1. phenacite-type germanium nitride, +0.75% uniaxial strain along [1-100]: B3LYP calculated direct band gap 3.999 eV
2. molybdenum disulfide, freestanding sheet: HSE06@PBE calculated direct band gap 2.330 eV
3. WMoS$_3$Se (P3m1, No. 156), -1.5% biaxial strain in the (0001) plane: LDA calculated direct band gap 1.336 eV
4. calcite (calcium carbonate): HSE06@PBE calculated direct band gap 7.397 eV